polar orthorhombic (Pca21) Hf₀.₅Zr₀.₅O₂ with Y on 3.12% of the cation sites and H on 1.56% of the anion sites, stress-free, one quasi-random Zr16Hf15YO63H cell
functional: DFT (LDA)
average clamped static dielectric constant: 22.7
static dielectric tensor component ε11 at fixed strain, with 1 along the long axis a: 19.9
low-frequency dielectric constant along [010], clamped cell: 24.7
static relative permittivity εr along the polar c-axis at constant strain: 23.6

bare Ru(0001), HfCl4 adsorbed on a full inhibitor layer of CF3COOH (bound by CF3COOH → C2O2F3* + ½ H2; 6.3 per nm²), less one molecule per cell,, 1.57 nm² cell
functional: r²SCAN+rVV10
smallest separation between an Cl atom of the molecule and an F atom of an inhibitor: 3.27 Å
Δz of the precursor's Hf from the undisturbed layer's top heavy atom, positive above it: 3.4 Å
total Bader charge of the adsorbed molecule: 0.03 e

bare TiN(100), reaction MoCl5 → MoCl4* + Cl*, 1.16 nm² cell, gas at 10 Pa
functional: transition-state theory on rev-vdW-DF2//r²SCAN+rVV10
remark: this method missed its lab check on sticking probabilities
Arrhenius activation energy for reaction from the adsorbed state (250 °C): 0.86 eV
log k (base 10, k in s⁻¹) for the surface reaction from the adsorbed state at 250 °C: 4.5
base-10 logarithm of the reverse rate coefficient in s⁻¹ at 250 °C: 1.7
log10(forward TOF / s⁻¹) at 250 °C, without the back reaction: 4.0

gas-phase dissociative electron attachment e⁻ + MoO(Me-amd)2 → Mo(Me-amd)2⁻ (rearranged) + O, Me-amd: N,N'-dimethylacetamidinato
functional: r²SCAN-D4//ωB97X-D3(BJ)
remark: not checked against measurements
thermochemical threshold at 0 K: 7.49 eV

regular Ga–O bond near the interface between amorphous InGa₃Zn₂O₈ and amorphous HfO₂ on top of it, 2.2 Å into the amorphous InGa3Zn2O8 from interface 1, total charge 0, reaction: Ga-O + HF → Ga-F + H-O
functional: r²SCAN+rVV10
remark: one path at one site in one model; the bonds that change differ from those named; an end point may not be fully relaxed; the path dips below its start; the path dips below its end; the products have a lower arrangement; not checked against measurements
ΔE = E_final − E_initial: 0.21 eV

polar orthorhombic (Pca21) Hf0.5Zr0.5O2 with V on 12.5% of the cation sites and N on 6.25% of the anion sites, stress-free, one quasi-random Hf14Zr14V4O60N4 cell, single domain, axis 1 the long one and 3 along the polarization as counted from fluorite
functional: DFT-PBEsol
remark: not checked against measurements
piezoelectric tensor element e33: -1.97 C m⁻²
piezoelectric tensor element e31: -2.98 C m⁻²
piezoelectric tensor element e32: -1.95 C m⁻²
piezoelectric tensor element e15: -0.50 C m⁻²
piezoelectric tensor element e24: 0.63 C m⁻²

WO₂Cl₂* → WOCl₂* + O* on W(110)
functional: harmonic transition-state theory on optB88-vdW//rev-vdW-DF2
remark: the same calculation in rev-vdW-DF2 missed its lab check on barriers; a pose with a barely broken bond is lower; the saddle has no imaginary mode on a rigid slab; it probably has a faster way to split; further bonds break past the saddle
log10 of the forward rate constant in s⁻¹ at 200 °C: 10.0
log10 of the forward rate constant in s⁻¹ at 300 °C: 10.5
log10 of the forward rate constant in s⁻¹ at 400 °C: 10.9

nickel-doped Hf₀.₅Zr₀.₅O₂ in the polar Pca2_1 phase, Ni on 9.38% of cation sites with compensating V_O on 4.69% of O sites, stress-free, one quasi-random Zr15Hf14Ni3O61 cell, uniform polarization reversal through the tetragonal structure
functional: r²SCAN+rVV10
remark: this method missed its lab check; real films switch at far lower fields
intrinsic coercive field from the maximum slope of the switching path, forward: 8.4 MV/cm
intrinsic coercive field from max. dE/dP along the path, backward switching: 4.1 MV/cm

clean (111) facet of Cu, reaction Ru(EtCp)2 → Ru(EtCp)* + EtCp* (Ru(EtCp)2 = bis(ethylcyclopentadienyl)ruthenium) at a full inhibitor layer of trichloro(propyl)silane (bound by Si(nPr)Cl3 → SiC3H7Cl2* + Cl*; 2.0 per nm²), less one molecule per cell,, 1.48 nm² cell, gas at 10 Pa
functional: transition-state theory on optB88-vdW//r²SCAN+rVV10
remark: not checked against measurements; an unconfirmed saddle; the inhibitors move aside, over an unknown barrier; with estimated vibrations
log k (base 10, k in s⁻¹) for the surface reaction from the adsorbed state at 250 °C: 3.0

Si₃₀C₁₀O₅₅H₃₀ supercell representing OSG (SiCOH) with 1 terminal methyl per 3 Si, one NO molecule, at one cell's bottleneck, centred 2.06 Å from the nearest atom of the undisturbed glass, closest contact N to H 2.42 Å
functional: rev-vdW-DF2 on r²SCAN+rVV10 geometries
remark: not checked against measurements; the glass is a bond-switching model; the search can miss sites where the gas takes an electron or reacts; the gas only turns or shifts at the saddle; the top is approximate, as no saddle converged
permeation energy barrier ΔE_perm (top of the easiest pathway through the glass, with the free gas as zero): 0.25 eV
activation energy for diffusion, from the most stable site to the top of the easiest path through the glass: 0.50 eV

freestanding HfO₂ membrane with (100) faces and 6 cation layers, derived from the polar oIII polymorph (Pca2_1), polar axis c, with 3 H2O taken up on each face per 25 Å² cell
functional: r²SCAN on r²SCAN+rVV10 geometries
remark: the same calculation in r2SCAN+rVV10 missed its lab check
surface energy σ (mean of both faces, relative to the crystal and free H2O at 0 K): -0.54 J m⁻²
ΔE_ads per H₂O vs. the bare slab (exothermic if negative): -1.178 eV

(111)-oriented silver with a clean surface, etch step HF(g) → F (on 1 Ag) + H (on 3 Ag) (HF breaking its H-F bond), 1.15 nm² cell
functional: r²SCAN+rVV10
interatomic F-H distance in the activated complex (bond cleaved by the reaction): 1.46 Å
lower bound for the TS imaginary mode (magnitude): 1082 cm-1

clean (110) facet of Mo, reaction RuO4 → Ru* + O* + O* + O* + O*, 1.12 nm² cell
functional: rev-vdW-DF2//r²SCAN+rVV10
remark: r2SCAN+rVV10 missed its lab check on barriers
energy barrier with respect to the adsorbed state: 2.64 eV
saddle-point energy relative to the isolated reactants: -5.47 eV

GaP, point defect Gaᵢ, charge 0, spin 1/2, about Cs symmetry, nucleus: Ga with 3 P at 2.38 to 2.62 Å and 4 Ga at 2.67 to 2.76 Å, part of the defect, 2.67 Å from the atom with the most spin
functional: DD-PBE0 on HSE06 geometries
remark: this charge is never the stable one; the state is in doubt
∫(ρ↑ − ρ↓) dV over the atom's Voronoi cell: 0.049 electrons

the gas-phase reaction RuCp2 + Si(NH2)4 → Ru(NH2)Cp + Si(NH2)3(cyclo[CHCHCHCHCH]), second reactant: a molecular model of an amino group; surface modeled: silicon nitride
functional: transition-state theory with Eckart tunneling on ωB97M-V//ωB97X-D3(BJ)
remark: not checked against measurements; another of the model's groups binds in the highest saddle, which may lie too low
log10 of the reaction efficiency k/k_coll at 100 °C in the high-pressure limit: -44.9
log10 of the reaction efficiency k/k_coll at 200 °C in the high-pressure limit: -35.8
log10 of the reaction efficiency k/k_coll at 300 °C in the high-pressure limit: -30.4
log10 of the reaction efficiency k/k_coll at 400 °C in the high-pressure limit: -26.6

cubic CdS in F4̄3m, point defect Ti_Cd
functional: DFT-r2SCAN
nearest-neighbor Ti-S distance (charge state +1): 2.39 Å
off-center distance of the Ti dopant, charge state +1: 0.03 Å
nearest-neighbor Ti-S distance (charge state 0): 2.46 Å
off-center distance of the Ti dopant, charge state 0: 0.05 Å